DFT results

## isolated neutral Ga–Pd atom pair, lowest electronic state found, head-on collision, vs. center-of-mass energy
scalar-relativistic r²SCAN results
remark: not checked against measurements
distance of closest approach at 1000 eV: 0.621 Å
distance of closest approach at 3000 eV: 0.4498 Å

## amorphous In-Ga-Zn oxide (In:Ga:Zn = 3:1:2), O atom (bonded to 1 In and 3 Zn; 2.69 Å from the defect) at interstitial H (charge -1; as H on metal; nearest metals In at 1.7 Å, Zn at 2.4 Å, Zn at 2.4 Å, Zn at 2.5 Å and In at 2.8 Å)
DFT-r2SCAN results
remark: such values missed their lab check; a learned potential made the glass; usually not the lowest form at this charge
C_Q (e²qQ/h) of ¹⁷O: 4.06 MHz
η (EFG): 0.74

## α-cristobalite SiO₂(101) slab with single (Q3) silanols at a coverage of 4.9 nm⁻², O atom (in Cl3GeH2HfO3; bonded to H and Ge; accepting an H bond from O, donating an H bond to O; one of 2 alike) of the adsorbed product of the step Ge-O-H* + HfCl4 → Ge-O-HfCl3* + HCl (earlier: GeCl4 binds at O-H and loses Cl as HCl, then H2O replaces the grafted group's Cl with OH, releasing HCl (three times)), surface concentration Γ = 0.61 nm⁻²
PBEsol ΔSCF on r²SCAN+rVV10 geometries results
remark: its lab check passed, but had no case like this; the product may have lower forms
O 1s binding energy (referenced to the vacuum level of the adsorbate-free surface, calibrated to one measured line): 537.86 eV
XPS chemical shift of O 1s from the substrate component: -0.08 eV

## non-crystalline HfO₂ with 6.7 surface OH per nm², reaction O-H* + Ta(NMe2)5 → O-Ta(NMe2)4* + HNMe2 (first ligand exchange), 1.19 nm² supercell
r²SCAN+rVV10 results
remark: one patch of a glass that a learned potential made
bond distance of the new Ta-O bond in the product state: 1.92 Å

## an isolated pair of neutral La and Hg atoms, lowest electronic state found, spin-unrestricted
scalar-relativistic PBE0 results
remark: unlike r2SCAN's
net number of unpaired electrons at 0.8 Å: 5
net number of unpaired electrons at 1 Å: 3

## TiN (100), bare, reaction [C5H7O2]* + Zr(NMe2)4 → NMe2* + [C5H7O2]Zr(NMe2)3* (Zr(NMe2)4 = tetrakis(dimethylamido)zirconium) at a full inhibitor layer of acetylacetone (enol) (bound by Hacac → C5H7O2* + ½ H2; 3.4 per nm²), 1.78 nm² supercell, gas pressure 10 Pa
transition-state theory on optB88-vdW//r²SCAN+rVV10 results
remark: not checked against measurements; from a constrained structure, not a true saddle; its electronic state is in doubt; the final products' energy is unknown; with estimated vibrations
log10(r_net / s⁻¹) per site at 150 °C, competing reactions neglected: -46.1
log10(r_net / s⁻¹) per site at 250 °C, competing reactions neglected: -38.8
log10(r_net / s⁻¹) per site at 350 °C, competing reactions neglected: -33.7

## β-Ga2O3 (C2/m) with H on 2.78% of the O sites (1.6×10²¹ cm⁻³), periodic array of neutral dopants, site beside 3 Ga (1 of them tetrahedral), at the undoped r2SCAN lattice, site symmetry m, no spin-orbit coupling
DFT-r2SCAN results
remark: the same calculation in HSE06 missed its lab check; another form is close in energy, and other methods may prefer it
electron optical mass: 0.625 m0
unscreened free-carrier plasma energy: 1.87 eV

## C on Se's site in free-standing monolayer WSe2 (2H) under 2% biaxial tension
rev-vdW-DF2 results
remark: not checked against measurements
formation energy when neutral (from graphite and solid Se): 2.98 eV